{"formula": "methylated amorphous SiO2 (a model of SiOCH), with 2.8 Si-CH3 and 1.4 OH per nm²", "case": "reaction O-H* + Ru(EtCp)2 → O-Ru(EtCp)* + EtCpH (Ru(EtCp)2 = bis(ethylcyclopentadienyl)ruthenium), 1.45 nm² cell, gas at 10 Pa", "xc": "transition-state theory on HSE06-D3(BJ)//r2SCAN+rVV10", "remark": "r2SCAN+rVV10 missed its lab check on sticking probabilities; a higher saddle may lie on the way; one patch of a glass that a learned potential made; the slab may have a lower form", "Arrhenius activation energy of the surface reaction starting from the adsorbed state at 250 °C [eV]": 2.08, "log10 of the rate constant from the adsorbed state in s⁻¹ at 250 °C": -7.8, "log10 of the rate constant of the reverse reaction in s⁻¹ at 250 °C": 6.9, "log10 of the site-normalized forward reaction rate in s⁻¹ at 250 °C, treating the reaction as irreversible": -12.6}
{"formula": "bare (100) face of TiN", "case": "reaction Mo(C6H6)2 → C12H11Mo* + H* (by C-H scission, on the surface's metal atoms), 1.16 nm² cell, gas at 10 Pa", "xc": "transition-state theory on optB88-vdW//r2SCAN+rVV10", "remark": "r2SCAN+rVV10 missed its lab check on sticking probabilities", "Arrhenius activation energy of the surface reaction starting from the adsorbed state at 250 °C [eV]": 1.07, "log10 of the rate constant from the adsorbed state in s⁻¹ at 250 °C": 2.1}
{"formula": "amorphous Si3N4 with 4.3 NH2 and 4.3 NH per 100 Å² of surface", "case": "reaction N-H* + Hf(NMe2)4 → N-Hf(NMe2)3* + HNMe2 (Hf(NMe2)4 = tetrakis(dimethylamido)hafnium) at a full inhibitor layer of CF3COOH (bound by CF3COOH + NH2* → C2O2F3* + NH3; 3.4 per nm²), less one molecule per cell,, 1.16 nm² cell, gas at 10 Pa", "xc": "transition-state theory on rev-vdW-DF2//r2SCAN+rVV10", "remark": "not checked against measurements; its edge-sharing tetrahedra may be unusually reactive; one patch of a glass that a learned potential made; the slab has a lower form; with estimated vibrations", "Arrhenius activation energy of the surface reaction starting from the adsorbed state at 250 °C [eV]": 0.82, "log10 of the rate constant from the adsorbed state in s⁻¹ at 250 °C": 1.5, "log10 of the rate constant of the reverse reaction in s⁻¹ at 250 °C": 12.4, "log10 of the reactive sticking probability at 250 °C": -12.3}
{"formula": "W (110), bare", "case": "reaction HBpin → B(pin)* + H* (HBpin = pinacolborane), 1.13 nm² cell, gas at 10 Pa", "xc": "transition-state theory on rev-vdW-DF2//r2SCAN+rVV10", "remark": "this method missed its lab check on sticking probabilities", "Arrhenius activation energy of the surface reaction starting from the adsorbed state at 250 °C [eV]": 0.06, "log10 of the rate constant from the adsorbed state in s⁻¹ at 250 °C": 12.9, "log10 of the rate constant of the reverse reaction in s⁻¹ at 250 °C": 10.4, "log10 of the reactive sticking probability at 250 °C": 0.0}
{"formula": "amorphous HfO2 surface with an OH density of 6.7 nm⁻²", "case": "reaction [C4H10O3P]* + Ru(tmm)(CO)3 → [C4H10O3P]Ru(tmm)(CO)2* + CO (Ru(tmm)(CO)3 = tricarbonyl(trimethylenemethane)ruthenium) at a full inhibitor layer of butylphosphonic acid (bound by BuPO3H2 + OH* → PC4H10O3* + H2O; 3.3 per nm²), less one molecule per cell,, 1.19 nm² cell, gas at 10 Pa", "xc": "transition-state theory on rev-vdW-DF2//r2SCAN+rVV10", "remark": "not checked against measurements; an unconfirmed saddle; one patch of a glass that a learned potential made; with estimated vibrations", "Arrhenius activation energy of the surface reaction starting from the adsorbed state at 250 °C [eV]": 1.93, "log10 of the rate constant from the adsorbed state in s⁻¹ at 250 °C": -5.4, "log10 of the rate constant of the reverse reaction in s⁻¹ at 250 °C": 9.6, "log10 of the reactive sticking probability at 250 °C": -15.7}
{"formula": "Cu (111), bare", "case": "reaction HfCp(NMe2)3 → C11H22HfN3* + H* (by C-H scission; HfCp(NMe2)3 = (cyclopentadienyl)tris(dimethylamido)hafnium) at a full inhibitor layer of aniline (bound by aniline → C6H6N* + ½ H2; 5.4 per nm²), less one molecule per cell,, 1.48 nm² cell, gas at 10 Pa", "xc": "transition-state theory on rev-vdW-DF2//r2SCAN+rVV10", "remark": "not checked against measurements; an unconfirmed saddle; with estimated vibrations", "Arrhenius activation energy of the surface reaction starting from the adsorbed state at 250 °C [eV]": 2.35, "log10 of the rate constant from the adsorbed state in s⁻¹ at 250 °C": -9.9, "log10 of the reactive sticking probability at 250 °C": -24.8}
{"formula": "Ru (0001), bare", "case": "reaction Ru(dmbd)(CO)3 → Ru(dmbd)(CO)2* + CO* (Ru(dmbd)(CO)3 = tricarbonyl(2,3-dimethylbutadiene)ruthenium) at a full inhibitor layer of bis(dimethylamino)dimethylsilane (bound by SiMe2(NMe2)2 → SiC6H17N2* + ½ H2; 1.9 per nm²), less one molecule per cell,, 1.57 nm² cell, gas at 10 Pa", "xc": "transition-state theory on optB88-vdW//r2SCAN+rVV10", "remark": "not checked against measurements; with estimated vibrations", "Arrhenius activation energy of the surface reaction starting from the adsorbed state at 250 °C [eV]": 0.23, "log10 of the rate constant from the adsorbed state in s⁻¹ at 250 °C": 10.9, "log10 of the rate constant of the reverse reaction in s⁻¹ at 250 °C": 9.9, "log10 of the site-normalized forward reaction rate in s⁻¹ at 250 °C, treating the reaction as irreversible": 4.1}
{"formula": "amorphous Al2O3 surface with an OH density of 7.2 nm⁻²", "case": "reaction C2H5O* + H2 → C2H6O + H* at a full inhibitor layer of iodoethane (bound by EtI + H* → C2H5* + HI; 4.5 per nm²), 1.11 nm² cell, gas at 10 Pa", "xc": "transition-state theory on rev-vdW-DF2//r2SCAN+rVV10", "remark": "r2SCAN+rVV10 missed its lab check on layers' densities and losses; a lower path may exist; one patch of a glass that a learned potential made; the slab has a lower form", "Arrhenius activation energy of the surface reaction starting from the adsorbed state at 250 °C [eV]": 1.67, "log10 of the rate constant from the adsorbed state in s⁻¹ at 250 °C": -6.1, "log10 of the rate constant of the reverse reaction in s⁻¹ at 250 °C": 12.7, "log10 of the reactive sticking probability at 250 °C": -19.1}